DFT results

At the PBEsol ΔSCF on r²SCAN+rVV10 geometries level, an N atom (bonded to 3 H, and to Si of the surface; donating an H bond to N) of intact adsorbed NH3 on amorphous Si3N4 with 4.3 F and 4.3 NH per nm² (coverage 0.86 per nm²) (remark: its lab check passed, but had no case like this; one small patch, and a learned potential made the glass; the surface is metastable, as it has a lower form) shows a BE(N 1s) relative to E_vac of the surface prior to adsorption (single-line experimental calibration) of 406.13 eV and a XPS chemical shift of N 1s from the substrate component of 3.20 eV.